{"compound": "Ti6CoBi", "space_group": "Pm-3", "system": "at 6 GPa", "method": "PBEsol+SOC", "remark": "doubtful: the average over energy may be far from the value at the Fermi level itself, and can even change the other way", "density of states within about 0.2 eV of the Fermi level [states/eV per atom]": 1.126}
{"compound": "CaSn4Se5", "space_group": "R-3m", "system": "+3.6% shear strain between [0001] and [11-20]", "method": "HSE06", "mean distance to the nearest neighbour [Å]": 2.957, "shortest distance from Ca to its first shell of neighbours [Å]": 2.933, "longest distance from Ca to its first shell of neighbours [Å]": 3.039}
{"compound": "NbRu2Zn", "space_group": "Fm-3m", "method": "PBEsol", "formation energy [eV/atom]": -0.24}
{"compound": "AsCl3", "space_group": "R-3", "method": "HSE06+D3", "lowest optical phonon at the zone centre (negative if imaginary) [cm⁻¹]": 29.26}
{"compound": "ordered Cd0.5Hg0.5Te0.75S0.25", "space_group": "P1", "method": "PET-OMAD-S (machine-learned potential)", "shear modulus (Hill average) [GPa]": 12.58, "Young's modulus (Hill average) [GPa]": 34.46, "Poisson's ratio (Hill average)": 0.369, "longitudinal speed of sound in a polycrystal [km/s]": 2.994, "transverse speed of sound in a polycrystal [km/s]": 1.362, "elastic Debye temperature [K]": 144.2}
{"compound": "CuAu-ordered GaP0.5As0.5", "method": "PBEsol", "remark": "doubtful: the k-mesh, or the interpolation on it, may be too coarse", "mean electronic relative permittivity": 12.23}
{"compound": "ordered Cd0.25Mg0.5Zn0.25S", "space_group": "P3m1", "system": "P3m1 order with 20% unlike pairs", "method": "B3PW91", "computed band gap [eV]": 3.37}
{"compound": "Cu2MgI4", "space_group": "Cmmm", "method": "PET-OMAD-S+D3(BJ) (machine-learned potential)", "formation energy [eV/atom]": -0.69}
{"compound": "FeRu5Si4", "space_group": "P4/mmm", "method": "PET-OMat-S (machine-learned potential)", "remark": "not the ground state", "volume [Å³/atom]": 12.8}
{"compound": "Mg7Se5Te2", "space_group": "R3m", "system": "+1% uniaxial strain along [11-20]", "method": "HSE06", "computed band gap [eV]": 2.41}
{"compound": "Y3PdIn5", "space_group": "P-62m", "method": "PBEsol+SOC", "density of states within about 0.2 eV of the Fermi level [states/eV per atom]": 0.310}
{"compound": "CaMg", "space_group": "Pnma", "method": "optPBE-vdW", "volume [Å³/atom]": 31.3}
{"compound": "Sc4AsSb2Bi", "space_group": "P2/m", "method": "MACE-MPA-0 (machine-learned potential)", "formation energy [eV/atom]": -0.95}
{"compound": "Au5Ag4Sb", "space_group": "P3m1", "method": "HISS", "computed band gap [eV]": 0.00}
{"compound": "Sc6Ru3Pt2", "space_group": "Immm", "method": "TM", "remark": "doubtful: it includes the strain energy of another functional's geometry", "formation energy [eV/atom]": -0.67}
{"compound": "CuCdGe2As4", "space_group": "I-4", "system": "+2.4% biaxial strain in the (001) plane", "method": "r2SCAN", "energy relative to the unstrained cell [meV/atom]": 5.483, "mean in-plane stress, positive in tension [GPa]": 1.562}
{"compound": "HP1-SiS2", "space_group": "P21/c", "system": "+2.4% shear strain between [010] and [100]", "method": "r2SCAN+rVV10", "hole mass (harmonic mean over directions) [m_e]": 1.618}
{"compound": "ordered HgS0.25Se0.25Te0.5", "space_group": "I-4", "system": "+0.8% biaxial strain in the (100) plane", "method": "r2SCAN", "lattice constant c [Å]": 12.72, "density [g/cm³]": 7.664, "mean distance to the nearest neighbour [Å]": 2.670, "shortest distance from Hg to its first shell of neighbours [Å]": 2.598, "longest distance from Hg to its first shell of neighbours [Å]": 2.845, "strain normal to the (100) plane [%]": -1.177}
{"compound": "CoNi3Cu4", "space_group": "P4mm", "method": "r2SCAN", "volume [Å³/atom]": 11.0}
{"compound": "Ti6CrNi5", "space_group": "Cmmm", "method": "PBEsol+DMFT", "largest lasting moment of a d shell in the paramagnet [μB]": 0.177, "largest instantaneous moment of a d shell [μB]": 1.891, "mass enhancement of the quasiparticles": 1.285}
{"compound": "CaV2O6", "space_group": "P-31m", "method": "r2SCAN", "remark": "doubtful", "mean electron effective mass [m_e]": 3.47}
{"compound": "TiMoTaC3", "space_group": "C2/m", "method": "r2SCAN", "density [g/cm³]": 9.465, "mean distance to the nearest neighbour [Å]": 2.178, "lattice constant a [Å]": 5.371, "lattice constant b [Å]": 9.320, "lattice constant c [Å]": 5.366, "β of the conventional cell [°]": 109.5}
{"compound": "Ba5As2OTe", "space_group": "P4/mmm", "method": "PBEsol", "formation energy [eV/atom]": -1.56}
{"compound": "Ga5In2P4Sb3", "space_group": "R3m", "method": "MACE-MPA-0 (machine-learned potential)", "elastic constant C44 [GPa]": 18.86, "Poisson's ratio (Hill average)": 0.319, "Vickers hardness (empirical estimate) [GPa]": 3.204, "longitudinal speed of sound in a polycrystal [km/s]": 4.061, "transverse speed of sound in a polycrystal [km/s]": 2.092, "elastic Debye temperature [K]": 235.1}